DFT results

formula  space group  case  experiment  method  remark  result
CoCsF3  C2/m  -  -  r2SCAN+U  -  mean on site force constant (Cs) 43 N/m; mean on site force constant (Co) 199 N/m; mean on site force constant (F) 83 N/m
columbite calcium metaniobate  -  -  static permittivity = 22.8 (298 K, component 11, at 5-500 kHz)  r²SCAN  -  static dielectric constant 19.1
CdCa2P2  Cmc21  -  -  r²SCAN  -  mean on site force constant (Ca) 74 N/m; mean on site force constant (Cd) 97 N/m; mean on site force constant (P) 105 N/m
MgCa2Sr2  I4/mmm  -  -  r²SCAN  -  phonon energy below which half of the resistivity at 77 K lies 8.9 meV
LaSrPS  R3m  -  -  r2SCAN and r2SCAN+rVV10  -  static dielectric constant 18.8
CuAsP  P21/c  -  -  r²SCAN  -  strongest infrared line 350 cm-1; strongest infrared line's intensity 11.4 km/mol; total infrared intensity 52.8 km/mol; highest polar longitudinal frequency 365 cm-1
Be2SnGeP4  I-4  electrons  -  r2SCAN with spin–orbit coupling  -  Seebeck coefficient at 900 K (doping 1e+18 per cm³) -622 μV/K; Seebeck coefficient at 900 K (doping 1e+19 per cm³) -434 μV/K; Seebeck coefficient at 900 K (doping 1e+20 per cm³) -250 μV/K; Seebeck coefficient at 900 K (doping 1e+21 per cm³) -124 μV/K
AlBa3O5  I4/mcm  -  -  r²SCAN  has imaginary modes; without LO-TO splitting  highest zone-center phonon frequency 737 cm-1
Tl2C2O4  P21/c  electrons  -  HSE06 with spin–orbit coupling  -  Seebeck coefficient at 600 K (doping 1e+18 per cm³) -723 μV/K; Seebeck coefficient at 600 K (doping 1e+19 per cm³) -525 μV/K; Seebeck coefficient at 600 K (doping 1e+20 per cm³) -330 μV/K; Seebeck coefficient at 600 K (doping 1e+21 per cm³) -154 μV/K
Ga2Ba2SiO7  P21  CB electrons  -  r2SCAN with spin–orbit coupling  -  highest power factor over relaxation time (300 K) 2.7 ×10¹⁰ W/(m K² s); highest power factor over relaxation time (600 K) 7.4 ×10¹⁰ W/(m K² s); highest power factor over relaxation time (900 K) 13 ×10¹⁰ W/(m K² s)
TiGeSe4  Cmc21  -  -  r2SCAN+rVV10 and r2SCAN  signs depend on the cell's orientation  piezoelectric strain coefficient (d15) 4.0 pC/N; piezoelectric strain coefficient (d24) 7.9 pC/N; piezoelectric strain coefficient (d31) -0.4 pC/N; piezoelectric strain coefficient (d32) 2.7 pC/N; piezoelectric strain coefficient (d33) 0.5 pC/N
ThFe4P12  Im-3  holes  -  HSE06 with spin–orbit coupling  -  Seebeck coefficient at 900 K (doping 1e+18 per cm³) 451 μV/K; Seebeck coefficient at 900 K (doping 1e+19 per cm³) 283 μV/K; Seebeck coefficient at 900 K (doping 1e+20 per cm³) 121 μV/K